DFT results

indium gallium zinc oxide (InGaZnO4) (P2/m), Al–O defect pair (Al(Ga)–O(i)), Ga and Zn ordered in rows, charge +1, spin 1/2, about Cs symmetry, nucleus: Al with 5 O at 1.81 to 1.95 Å, part of the defect, 1.95 Å from the atom with the most spin
functional: DD-PBE0 on HSE06 geometries
remark: the isotropic part lacks core polarization
isotropic hyperfine parameter a for ²⁷Al: -6.13 MHz
²⁷Al dipolar hyperfine coupling b (A∥ = a_iso + 2b): 0.99 MHz

amorphous In-Ga-Zn oxide (In:Ga:Zn = 2:1:2), O atom (bonded to 1 In, 2 Ga and 1 Zn; to 1 In and 2 Ga without the defect; 2.87 Å from the defect) at interstitial H (charge +1; as a hydroxyl; nearest metals Ga at 2.3 Å, Ga at 2.5 Å, Zn at 2.7 Å, Ga at 3.3 Å and In at 3.3 Å)
functional: r2SCAN meta-GGA
remark: not checked against measurements; a learned potential made the glass; includes a lasting rearrangement of the glass; without the cell's charged background, about 0.2 eV higher per unit of positive charge; with the core hole its sign may differ
initial-state oxygen 1s core-electron binding energy minus its mean value in the film without defects: 0.06 eV
O 1s binding energy shift in the initial-state approximation, relative to the same atom without the defect: 0.45 eV

gas-phase reaction Ga(NEt2)3 + NH3 → Ga(NH2)(NEt2)2 + HNEt2
functional: PBE0-D3(BJ)
remark: not checked against measurements; the saddle lies below the separated products; the reactants first form a complex; the barrier from the reactants' complex may be much higher
single-step enthalpy barrier at 298 K from separated reactants: -15.2 kJ/mol
activation entropy at 298 K and 1 bar for a single step, relative to separated reactants: -171 J/(mol K)

the intermediate in the aqueous cleavage of the Ga-O bond of GaF2(H2O)-OGa(OH)2(H2O) (a cluster model of Ga2O3) by F⁻, 3 further explicit waters, etchant at 1 mol/L, a path on which the metal first binds the new group; at this point: with the bond whole and a new group other than water on the metal
functional: ωB97M-V/SMD//B3LYP-D4
Wiberg bond order between the central Ga and the leaving O: 0.49
partial charge on the central Ga from IAO population analysis: 1.44 e
IAO atomic charge on the departing O atom: -0.84 e

wurtzite AlN with Li on 8.33% of the cation sites and Ti on 16.7% of the cation sites, stress-free, one quasi-random Al36Ti8Li4N48 cell
functional: r2SCAN+rVV10
static relative permittivity εr normal to c at constant strain: 9.43
εzz (static, z ∥ c) at constant strain: 11.62

(01-12) facet of InF3, reaction InBr2* + F* → In vacancy + InFBr2(g) at a top In atom (originally bonded to 6 F), 1.17 nm² cell
functional: r2SCAN+rVV10
remark: not checked against measurements; a state may be metastable
energy cost of releasing the etch product from the surface into the gas phase: 3.92 eV

amorphous In-Ga-Zn oxide (In:Ga:Zn = 1:2:1), metal with a share of the trapped electrons at an O vacancy (charge 0)
functional: LAK ΔSCF on r2SCAN geometries
remark: not checked against measurements; a learned potential made the glass; some sites include a lasting rearrangement of the glass
ΔBE(In 3d) relative to the In mean in the defect-free film (max of 11 In sites): 0.14 eV
1σ of the In 3d CLS (N = 11 sites with In as that atom): 0.34 eV
average In 3d binding energy shift of the 7 In atoms coordinated by 4 O, with respect to the In average in the defect-free film: -0.36 eV
average In 3d binding energy shift of the 3 In atoms coordinated by 5 O, with respect to the In average in the defect-free film: -0.48 eV

isolated neutral H–Ba diatomic system, lowest electronic state found, relative to the separate atoms
functional: scalar-relativistic ωB97M-V
remark: not checked against measurements
pair potential V(r) at r = 0.25 Å: 745.1 eV
pair potential V(r) at r = 0.3 Å: 502.0 eV
pair potential V(r) at r = 0.35 Å: 352.2 eV
pair potential V(r) at r = 0.4 Å: 257.0 eV
pair potential V(r) at r = 0.45 Å: 193.7 eV
pair potential V(r) at r = 0.5 Å: 149.6 eV